DFT results

Crystal & Symmetry & Functional & Remark & Formation enthalpy [eV per atom] \\
\hline
trigonal ordered ZrSe$_{1.5}$Te$_{0.5}$ & P$\bar{3}$m1, No. 164 & rSCAN & doubtful: it includes the strain energy of another functional's geometry & -1.41 \\
GeSi3O8 & Immm & DFT (LDA) & doubtful: it includes the strain energy of another functional's geometry & -2.79 \\